We ran LAK ΔSCF on r2SCAN geometries on a W atom (bonded to 1 O at 2.29 Å and 11 W at 2.72 to 3.32 Å; 2.9 Å from the defect's centre; 1.4 Å into the electrode from the electrode's outer plane that the polarization points towards) at a W vacancy (in the electrode's outer plane that the polarization points towards) in a stack of orthorhombic Hf0.5Zr0.5O2 between W(001) electrodes with 6.0 more O per nm² (remark: atoms' shifts narrowly missed their lab check; one small model of the interface; the stack has a lower, rebuilt form; includes a wider rearrangement of the stack; atoms move off their sites) and found that its core-level W 4f binding-energy shift (relative to the same atom without the defect) is 0.37 eV.